Simulation summary

O interstitial at the asymmetric Σ33 (-2 -13 5)/(-3 -3 2) grain boundary in bcc Mo (misorientation angle 33.6°) (site ranked 8 of 90 from the most stable by a learned potential, 0.72 solute atoms per nm²) was studied in DFT (PBEsol) (remark: not checked against measurements), where its energy change on moving the solute from its most stable site in bulk Mo to this site (negative if bound) equals -1.85 eV.